Simulation summary

We ran r²SCAN+rVV10 on the etch step HCl(g) → Cl (on 3 Y) + H (on 1 O) (HCl splitting its H-Cl bond, starting over Y and O) on fluorinated bixbyite Y2O3(111), with 3.1 bridging F per nm² (1.94 nm² cell) (remark: charges from the smooth valence density) and found that its total Bader charge of the atoms that came from the gas (with the products adsorbed) is -0.17 e.
When a Hf atom (in C7H20HfN3; bonded to 3 N, and to 2 O of the surface) of the adsorbed product of the step O-Hf(NEtMe)3* + MeNH2 → O-Hf(NHMe)(NEtMe)2* + HNEtMe (earlier: Hf(NEtMe)4 binds at O-H and loses NEtMe as HNEtMe) on α-cristobalite SiO2(101) with 4.9 single silanols per nm² (coverage 0.61 per nm²) is calculated with HSE06 ΔSCF on r²SCAN+rVV10 geometries (remark: not checked against measurements; the product may have lower forms; less sure for a transition metal in a compound), the core-level Hf 4f7/2 binding-energy shift (relative to Hf bonded to 4 N in gaseous Hf(NEtMe)4) is 0.86 eV.